DFT results

Crystal	Symmetry	Functional	Mean separation ⟨d⟩ between sodium and its 4 closest neighbors [angstrom]
triclinic Cs4NaLi3Si2O8	P1	DFT (PBE)	2.263
monoclinic sodium metaniobate (NaNbO3)	C2/c	DFT (r2SCAN)	2.317
triclinic NaAg3Ge2S6	P1	DFT (r2SCAN)	2.757